Computed values

optB88-vdW//rev-vdW-DF2 gives CH2CH(O)CHCH* → CH2CH(O)CHC* + H* on Ir(111) (remark: the same calculation in rev-vdW-DF2 missed its lab check) an activation energy from the adsorbed reactant of 0.21 eV. binary-encounter-Bethe (BEB) theory on Hartree-Fock orbitals with an ωB97M-V threshold predicts that gaseous Al(nPr)Cl2 (name: dichloro(propyl)aluminium) (remark: not checked against measurements) has an electron-impact total ionization cross section (TICS) at 12 eV of 0.214 Å², an electron-impact total ionization cross section (TICS) at 15 eV of 1.70 Å², an electron-impact total ionization cross section (TICS) at 20 eV of 5.70 Å², an electron-impact total ionization cross section (TICS) at 30 eV of 11.2 Å², an electron-impact total ionization cross section (TICS) at 50 eV of 15.7 Å² and an electron-impact total ionization cross section (TICS) at 70 eV of 16.5 Å². DFT (r2SCAN) predicts that Ni_{Ga} in beta-gallia (lowest-energy structure taken separately for each charge) (remark: the supercell may bias an open shell's anisotropy; not checked against measurements) has a P_min (q = 0), lowest principal value of the elastic dipole tensor Pij (P > 0 for expansion) of -4.5 eV, a second-largest principal component of the elastic dipole tensor for charge state 0 (positive if the defect expands the lattice) of -2.7 eV and a maximum eigenvalue of the elastic dipole tensor Pij for q = 0 (positive = expansive) of 0.5 eV. transition-state theory on optB88-vdW//r²SCAN+rVV10 predicts that the reaction [C5H12O2Si]H* + RuO4 → [C5H12O2Si]ORuO2(OH)* at a full inhibitor layer of trimethoxy(propyl)silane (bound by Si(nPr)(OMe)3 + H* → SiC5H13O2* + CH4O; 2.8 per nm²), less one molecule per cell, on amorphous SiO2 with 4.1×10¹⁴ OH/cm² (at a gas pressure of 10 Pa, in a 1.45 nm² simulation cell) (remark: not checked against measurements; one patch of a glass that a learned potential made; the slab has a lower form; with estimated vibrations) has a log10 of the site-normalized net reaction rate in s⁻¹ at 150 °C, with competing channels neglected of -2.2, a log10 of the site-normalized net reaction rate in s⁻¹ at 250 °C, with competing channels neglected of -1.8 and a log10 of the site-normalized net reaction rate in s⁻¹ at 350 °C, with competing channels neglected of -1.6. RPBE predicts that a single Cu adatom on W(110) with 0.25 ML Co substituted into the top layer (remark: not checked against measurements; the added element's arrangement is assumed) has a minimum activation energy for surface diffusion by hopping of 0.365 eV. r²SCAN ΔSCF on r²SCAN+rVV10 geometries gives a Si atom (in SiH; bonded to H, and to 3 Co of the surface) of reacted SiH2I2 (split into SiH (on Co), H (on Co) and 2 × I (on Co)) on clean Co(0001) surface (adsorbate coverage of 1.19 per nm²) (remark: not checked against measurements; other products may be lower) a ΔBE(Si 2p3/2) vs. Si bonded to 2 H and 2 I in SiH2I2(g) after adding Φ of the adsorbate-free surface of -4.16 eV, an initial-state ΔBE of Si 2p3/2 (reference: Si bonded to 2 H and 2 I in SiH2I2 vapor, work function of the adsorbate-free surface added) of -0.76 eV and a final-state (screening) part of the Si 2p3/2 shift (relative to Si bonded to 2 H and 2 I in gaseous SiH2I2, after adding the adsorbate-free surface's work function) of -3.40 eV. PBE0-D3(BJ) gives the gas-phase reaction Sn(NEtMe)2 → Sn(NEtMe) + NEtMe (remark: not checked against measurements) a ΔH_diss(298 K) of the bond of 236.8 kJ mol⁻¹ and a molar reaction entropy Δ_rS_m at 298 K and 1 bar of 206 J/(mol K). r²SCAN+rVV10 with HSE06 band edges gives Ni_{B} in h-boron nitride (space group P6_3/mmc) (remark: such peaks were too low in GaN; this method missed its lab check on levels) a peak emission energy Eem for electron capture at charge 0 (if radiative) of 2.40 eV. r²SCAN-D4/SMD//B3LYP-D4 with 12 explicit outer waters gives the reaction [Ru(H2O)6]³⁺ + C2H3O3⁻ ⇌ [Ru(C2H3O3)(H2O)4]²⁺ + 2 H2O in aqueous solution (ligand, in any protonation state: glycolate) (remark: the same calculation in ωB97M-V/SMD missed its lab check; the method's mean absolute error on like measurements is 1.9 log units) a log₁₀ K_bind (25 °C) of 6.5. DD-PBE0 on HSE06 geometries predicts that Ga on Hf's site in HfZrO4 (space group Pc) (polar orthorhombic phase, Hf and Zr in alternate (001) planes, charge -2, spin 1/2, about C1 symmetry, nucleus: O with 2 Zr at 2.06 to 2.16 Å and 1 Hf at 2.09 Å, 2.67 Å from the atom with the most spin) (remark: this charge is never the stable one; the sign means little, as η is near 1) has an electric quadrupole interaction constant eQV_zz/h of O-17 of -1.33 MHz. transition-state theory on HSE06-D3(BJ)//r²SCAN+rVV10 gives the reaction H* + H* → H2(g) (recombinative desorption) at neighbouring atoms of two dimers in one row (Ge-H and Ge-H) on otherwise clean Ge(001)-2×1 under −1.5% in-plane strain (lateral cell area of 2.48 nm²) (remark: r2SCAN+rVV10 missed its lab check on barriers) a log10 k (k in s⁻¹) at 300 °C of 0.3, a log10 k (k in s⁻¹) at 400 °C of 2.3 and a log10 k (k in s⁻¹) at 500 °C of 3.7. scalar-relativistic CCSD(T) predicts that an isolated neutral Be–Sc atom pair (lowest state found, E(AB) − E(A) − E(B)) (remark: not checked against measurements) has an interaction energy ΔE_int at 0.7 Å of 96.95 eV, an interaction energy ΔE_int at 0.8 Å of 61.06 eV, an interaction energy ΔE_int at 0.9 Å of 38.32 eV, an interaction energy ΔE_int at 1 Å of 24.42 eV, an interaction energy ΔE_int at 1.1 Å of 16.10 eV and an interaction energy ΔE_int at 1.2 Å of 11.18 eV. HSE06 on r²SCAN geometries predicts that an O atom (bonded to 1 Ga and 2 Zn; 3.01 Å from the defect) at interstitial H (charge -1; as H on metal; nearest metals Ga at 1.6 Å, In at 2.1 Å, Zn at 2.6 Å, Zn at 3.2 Å and Zn at 3.3 Å) in non-crystalline InGaZnO4 formed by cooling at 3 kelvin per picosecond (remark: such values missed their lab check; a learned potential made the glass; usually not the lowest form at this charge; includes a lasting rearrangement of the glass) has a ¹⁷O quadrupole coupling constant (C_Q) of 5.35 MHz. DFT (LDA) predicts that rutile TiO2 with 4 Ta for Ti and 1 Ti vacancy in 16 formula units (lowest arrangement found, stress-free, space group F222, the ideal rutile cell's axes a ≤ b, single domain at 0 K and fixed strain) (remark: the same calculation in r2SCAN+rVV10 missed its lab check; the rutile cell can't hold a distortion that may lower it; functionals disagree on whether it's polar; undoped rutile TiO2 comes out much too soft) has an avg. static dielectric constant κ of 184, a static dielectric constant along a of 197, a static permittivity in the b direction of 197 and a zero-frequency relative permittivity for E ∥ c of 159. DLPNO-CCSD(T)/CBS//B3LYP-D4 plus ωB97M-V/SMD solvation gives the aqueous cleavage of the Si-C bond of Si(OH)3-CH2Cl (a cluster model of a low-k film, as made or after a plasma) by OH⁻ (3 extra explicit H2O, [etchant] = 1 M, associative pathway) (remark: this method missed its lab check; the change with temperature is unreliable) a log10(k_Eyring/s⁻¹) per bond at 80 °C with 1 mol/L etchant of -1.1. r²SCAN-D4//ωB97X-D3(BJ) gives the gas-phase dissociative ionization e⁻ + SnMe3(OH) → SnMe2(OH) + CH3⁺ + 2 e⁻ (remark: not checked against measurements) a reaction threshold energy from thermochemistry at 0 K of 12.77 eV. r²SCAN+rVV10 predicts that the band of the N-H stretch of hydrogen-bonded NH2 bonded to Si (one mode per cell) at the reacting site after the step N-H* + Hf(NEtMe)4 → N-Hf(NEtMe)3* + HNEtMe on β-Si3N4(0001) surface terminated with 6.0 NH2 and 6.0 NH per nm² (A_cell = 1.5 nm²) (remark: such values missed their lab check in r2SCAN+rVV10; the product may have lower forms; rough for a hydrogen-bonded group) has a Morse estimate of the anharmonic vibrational wave number of 3205 cm-1. r²SCAN+rVV10 predicts that an unsupported ultrathin film of rutile-phase SnO2 (P42/mnm) consisting of 6 cation planes parallel to (101) (εxx = εyy = -2%, clean slab) (remark: not checked against measurements) has a tension-positive in-plane stress of the strain-matched bulk in the direction of the 4.65 Å cell edge of -6.34 GPa, an in-plane stress perpendicular to the 4.65 Å cell edge in the bulk crystal at the same strain (tensile positive) of -7.95 GPa, an absolute in-plane shear stress of the equally strained bulk along the 4.65 Å lattice vector of 0.00 GPa, a surface excess stress parallel to the cell edge of length 4.65 Å (positive values indicate tension) of 3.53 N/m, a surface stress in the in-plane direction orthogonal to the 4.65 Å edge of the surface cell (positive values tensile) of 3.54 N/m and a shear surface stress along the 4.65 Å cell edge (absolute value) of 0.00 N/m. hybrid DFT (HSE06) predicts that diffusion of interstitial Ag in CuAu-I ordered In0.5Ga0.5As (an ordered alloy, path: the lowest for long-range travel, charge +1) (remark: a rival form or path lies close; not checked against measurements) has a pressure derivative of the migration barrier, dE_m/dP of 3.4 Å3, a rate of change of the diffusion barrier with equibiaxial tensile strain in the (001) plane of -13 meV/%, a minimum strain derivative of the migration barrier over orientations, for tensile strain under uniaxial stress along [100] of the tetragonal cell of -25 meV/% and an upper limit over orientations of the change in hopping barrier per unit tensile strain, uniaxially stressed along [100] of the tetragonal cell of 12 meV/%. RPBE on r²SCAN geometries gives an excess Al atom in non-crystalline Ta4N (optimized from starting points in the largest free-volume pockets, avg. over sites) (remark: not checked against measurements; a learned potential made the glass) a solution energy relative to bulk Al of -0.33 eV. rev-vdW-DF2 gives the reaction SiH4* → SiH3* + H* on Ru(0001) precovered with 2.5 acac per nm² (1.59 nm² cell, acac: acetylacetonate) (remark: this method missed its lab check on clean surfaces' barriers) a reverse activation energy relative to the separately adsorbed products of 0.66 eV and a TS energy vs. gas-phase reactant of -2.17 eV. r²SCAN+rVV10//rev-vdW-DF2 predicts that the reaction CH3CCH2* → CH3CCH* + H* on Al-terminated γ-TiAl(110) (remark: not checked against measurements; the slab's lower magnetic state isn't used) has a reaction energy E_rxn, non-interacting separate adsorbates of -0.82 eV. HSE06 on r²SCAN geometries predicts that carbon (space group Fd-3m) (under uniaxial tension along [110], all other stress components relaxed) (remark: past the first instability in r2SCAN; on a coarse k-mesh that may miss the band edges) has a band gap at the r2SCAN maximum stress of 0.26 eV. DFT (r2SCAN) gives H_{i} in iridium monosilicide (space group Pnma) (another low-energy site, H with 3 Ir and 2 Si neighbors, 1.75 Å from the nearest ideal Ir lattice position) a partial charge on hydrogen from Bader analysis of -0.05 e and a volume of the H atom's Bader basin of 2.7 Å3.